DFT results

Boltzmann equation in PET-MAD, on a structure that the potential relaxed and DFT didn't gives zinc telluride (F-43m) (temperature: 300) a share of the lattice thermal conductivity that is tunnelling between modes at 300 K by the Boltzmann equation in a learned potential of 1.00 %, a share of the heat-carrying phonons' scattering that is by four-phonon collisions at 300 K by the Boltzmann equation in a learned potential of 23.6 %, a free path beyond which half of the heat is carried at 300 K by the Boltzmann equation in a learned potential of 759.1 nm, a lattice thermal conductivity along a at 300 K by the Boltzmann equation in a learned potential of 28.28 W/(m K), a lattice thermal conductivity along b at 300 K by the Boltzmann equation in a learned potential of 28.28 W/(m K) and a lattice thermal conductivity along c at 300 K by the Boltzmann equation in a learned potential of 28.28 W/(m K). As measured, it has a thermal conductivity of 0.18 W/(cm K), or 18 W/(m K) (300 K, lattice part) and a thermal conductivity of 18 W/(m K) (cubic, 300 K).